Computed values

* PH3/Ni(100), clean surface, molecularly adsorbed at 1.04 per nm²: vdW-DF2 (remark: at best metastable, as a reacted form is lower in r2SCAN+rVV10) shortest P-Ni bond length between adsorbate and surface 2.19 Å